Ga2Se3 in #12, 2D form, layer count 2 by r2SCAN+D3(BJ) -> electron affinity (EA) 3.86 eV
Nb2Mo2O11 in #166, 2D form, layer count 2 by r2SCAN+D3(BJ) -> electron affinity (EA) 6.37 eV
ordered GeSe0.125S0.375Te0.5, 2D form by HSE12 (remark: doubtful) -> electron affinity (EA) 3.32 eV
Ga2Al5N7 in #12, (100)-oriented surface, t_film = 9.1 Å by GGA-PBEsol (remark: doubtful: the cells may differ in a second way, such as a distortion that only some of them made, so their differences needn't come from the stated change) -> electron affinity (EA) 2.98 eV
monoclinic ZnMoO4, (110)-oriented surface, t_film = 10.8 Å by DFT-LDA -> electron affinity (EA) 5.86 eV
RbAg3Se2 in #12, (100)-oriented surface, t_film = 15.0 Å by r2SCAN+SOC -> electron affinity (EA) 3.71 eV
2H-YCuO2 in #194, (11-20)-oriented surface, t_film = 8.8 Å by vdW-DF3-opt1 -> electron affinity (EA) 2.15 eV
In2Po5 in #12, 2D form, 1 layer thick by TASK -> electron affinity (EA) 3.21 eV
InGaAlP3 in #9, (010)-oriented surface, t_film = 11.9 Å by v2-sregTM -> electron affinity (EA) 4.05 eV
ordered In0.75Ga0.25Se in #6, 2D form, 1 layer thick by PBEsol+D3 (remark: doubtful) -> electron affinity (EA) 4.47 eV
SrCoSeO6 in #149, (11-20)-oriented surface, t_film = 9.7 Å by r²SCAN -> electron affinity (EA) 6.18 eV
Cs2SnCl6 in #164, (10-10)-oriented surface, t_film = 12.5 Å by vdW-DF2 -> electron affinity (EA) 3.92 eV
LuVO3 in Pnma, (100) surface, 5.5 Å film by HSE -> electron affinity (EA) 2.56 eV
CaCuO2 in #63, (001)-oriented surface, t_film = 7.7 Å by r2SCAN+D3(BJ)-ATM -> electron affinity (EA) 3.64 eV
MgSeO4 in #82, (100)-oriented surface, t_film = 5.4 Å by HSE -> electron affinity (EA) 3.80 eV
Rb2LiCrBr6 in #164, (10-10)-oriented surface, t_film = 18.9 Å by r2SCAN+rVV10 -> electron affinity (EA) 3.81 eV